First-principles data

Formula & Case & Method & Remark & Bond length Zn-H [Å] & Shortest bond length Zn-O [Å] & Longest bond length Zn-O [Å] \\
\hline
ZnO(0001) (wurtzite, hydroxylated, 5.6 bridging OH/nm²) & surface Zn atom (bonded to H and 3 O; 1.4 Å below the adsorbate-free surface's top heavy atom) beside intact adsorbed trisilylamine, coverage 0.92 per nm² & r2SCAN+rVV10 & the slab has an unscreened polarization field; at best metastable, as a reacted form is lower; a bond of the surface opens & 1.74 & 1.92 & 1.96 \\